First-principles data

Sc2GeC in P63/mmc by LDA → formation energy -0.7 eV/atom
IrPtGe in P-62m by PBEsol+SOC (remark: doubtful: it includes the strain energy of another functional's geometry) → formation energy -0.1 eV/atom
RbZnBiF₆ in P312 by PBEsol → formation energy -2.5 eV/atom
AgZnAsS₄ in I-4 by PBEsol → formation energy -0.3 eV/atom
La₄CuAu₂Ge in Pmm2 by HSE06 → formation energy -0.7 eV/atom
BaAu2Cu3 in P6/mmm by PET-OMat-S (machine-learned potential) → formation energy -0.2 eV/atom
CuB₂O₄ in C2/c by LDA (remark: not the ground state; doubtful: it includes the strain energy of another functional's geometry) → formation energy -2.1 eV/atom
Sr₂PN in Cm by HSE06 → formation energy -0.6 eV/atom
Al3GaSe6 in Cm by PBEsol → formation energy -0.7 eV/atom
LiIn₂AlCl₆ in Fm-3m by LDA → formation energy -1.5 eV/atom
Rb₂AuBr₃Cl in Amm2 by MS-B86bl (remark: doubtful: it includes the strain energy of another functional's geometry) → formation energy -1.1 eV/atom
PbHg₄S₃Se₂ in C2/m by HSE06 (remark: doubtful: it includes the strain energy of another functional's geometry) → formation energy -0.2 eV/atom